{"formula": "SiSSe", "sg": "No. 156", "xc": "DFT-LDA", "cell volume per atom [Å^3/atom]": 19.0}
{"formula": "CoH", "sg": "Fm-3m", "xc": "r2SCAN meta-GGA", "cell volume per atom [Å^3/atom]": 6.3}
{"formula": "HfSnGeSiSe8", "sg": "No. 3", "xc": "HSE06 hybrid DFT", "calculated energy band gap [eV]": 0.00}
{"formula": "Ga3Al2Sb5", "sg": "I-4m2", "xc": "DFT (PBEsol)", "calculated energy band gap [eV]": 0.17, "experimental value": "Al0.4Ga0.6Sb (alloy, F-43m): band gap = 1.16 eV (300 K, cast ingot, p-type 8.6e17 to 2.8e18 cm-3, optical)"}
{"formula": "GeSiCSn", "sg": "Pmm2", "xc": "rSCAN", "average DOS within approximately ±0.2 eV of the Fermi level [states/eV per atom]": 0.247, "mean Fermi velocity ⟨v_F⟩ [10⁵ m/s]": 8.854}
{"formula": "NaNb4O5F", "sg": "No. 123", "case": "(001) in-plane biaxial strain of -2%", "xc": "WC", "average DOS within approximately ±0.4 eV of the Fermi level [states/eV per atom]": 0.244}
{"formula": "Re2V2S7Se", "sg": "No. 6", "xc": "PBE+D3(BJ)", "average DOS within approximately ±0.4 eV of the Fermi level [states/eV per atom]": 0.541}
{"formula": "Ti3Ni3Al2 intermetallic", "sg": "No. 6", "case": "+2% uniaxial deformation along [001]", "xc": "DFT (PBEsol)", "cell volume per atom [Å^3/atom]": 13.4}
{"formula": "lanthanum cobalt titanium oxide (La2CoTiO6)", "sg": "No. 225", "xc": "DFT (PBEsol)", "cell volume per atom [Å^3/atom]": 11.4}
{"formula": "InGaPSb", "sg": "No. 25", "case": "(100) in-plane biaxial strain of -2.4%", "xc": "DFT (PBE)", "cell volume per atom [Å^3/atom]": 27.2}
{"formula": "Pb3Sn2Se2Te3", "sg": "No. 107", "case": "at a pressure of 4 GPa", "xc": "DFT (PBE)", "lattice constant a [Å]": 4.388, "unit-cell edge length c [Å]": 31.03, "density [g/cm³]": 7.779, "mean distance to the closest neighbouring atom [Å]": 3.028, "shortest Pb–neighbor distance in the first coordination shell [Å]": 2.955, "maximum distance from Pb to its first-shell neighbors [Å]": 3.298}
{"formula": "wurtzite ZnTe", "sg": "P63mc", "case": "-1.5% biaxial strain in the (0001) plane", "xc": "bond-order (force field)", "strain energy per atom [meV atom⁻¹]": 3.928, "mean biaxial stress (tension positive) [GPa]": -1.572}
{"formula": "SnSSe", "case": "nanosheet", "xc": "DFT (PBEsol)", "minimum optical phonon frequency ω_min at the Γ point (imaginary modes negative) [cm-1]": 133.6}
{"formula": "Sb2Te3", "case": "nanosheet", "xc": "HSE06@PBE", "electron affinity (EA) [eV]": 4.16}
{"formula": "RuRhAl intermetallic", "sg": "No. 107", "case": "in the RuCuAl lattice", "xc": "DFT-LDA", "average DOS within approximately ±0.2 eV of the Fermi level [states/eV per atom]": 1.418, "mean Fermi velocity ⟨v_F⟩ [10⁵ m/s]": 2.171}
{"formula": "LaYScAlO6", "sg": "R3", "xc": "DFT (PBE)", "cell volume per atom [Å^3/atom]": 12.0}